Calculated properties

beta-Si3N4 [P63/m], +1.5% uniaxial strain along [0001]; PET-OMAD-S+D3(BJ) (machine-learned potential); energy relative to the unstrained structure 3.356 meV atom⁻¹; uniaxial stress σ (positive in tension) 6.742 GPa
Co₃NiSi₈ [Pm-3m]; PET-OMat-S (machine-learned potential); ΔHf -0.44 eV per atom
PtPdNi2 [C2/m]; EAM (force field) (remark: without LO-TO splitting); highest phonon wavenumber at q = 0 (without LO–TO splitting) 264 cm⁻¹
CaTiO3 [Pm-3m], on the lattice of CaZrO3; r2SCAN (remark: doubtful); harmonic average of the effective mass of holes over crystal directions 1.338 m_e
HfTaMo₂ [P4/mmm]; PBEsol; density 13.49 g/cm^3; ⟨dNN⟩ 2.785 angstrom; lattice parameter a 3.224 angstrom; unit-cell edge length c 6.530 angstrom; ⟨dNN⟩ (Hf site, 8-fold coordination) 2.844 angstrom
Cr₅B₂Si [I4/mcm], constrained to the V₅B₂Si lattice; PBEsol; electronic density of states near the Fermi level (within about 0.4 eV) 1.136 states/eV per atom
yttrium orthoaluminate [I4/mcm]; PBE0@PBE; computed band gap Eg 6.26 eV
B₃PAsSb [P3m1]; PBE; volume 14.6 A^3/atom
HfSTe, freestanding sheet, +0.5% equibiaxial in-plane strain; HSE06; computed band gap Eg 0.24 eV
HfPtS₄ [P2/m]; PBE+D3(BJ); computed minimum direct band gap 0.918 eV
CaCu₂Ge₂ [I4/mmm]; PET-OMat-S (machine-learned potential); volume 17.7 A^3/atom
PbGeZrTiO₆ [Pmm2]; PBEsol; density 6.382 g/cm^3; ⟨dNN⟩ 1.987 angstrom; lattice parameter a 5.520 angstrom; b 5.562 angstrom; unit-cell edge length c 4.363 angstrom; ⟨dNN⟩ (Ge site, 4-fold coordination) 2.185 angstrom
Cd₂HfSnO₆ [R3]; PBE; ΔHf -1.94 eV per atom
In2ClI [Amm2]; rev-vdW-DF2; volume 33.7 A^3/atom
NaZnP [P4/nmm], +3% uniaxial strain along [001]; HSE06@PBE; computed band gap Eg 1.78 eV
Li₅BiO [F-43m]; PBE0; computed band gap Eg 1.25 eV